Simulation summary

Crystal & System & Method & Remark & Isotropic P-31 hyperfine parameter of the atom with the largest spin population, charge +1 [MHz] \\
\hline
near-interface Ge dangling bond (back-bonds to 2 Ge, 1 O) with its Ge replaced by P, GeO2 on Ge(001) & depth in Ge = 0.8 Å, relative to interface 1 & hybrid DFT (HSE06) & one site in one model; this method missed its lab check & 583.4 \\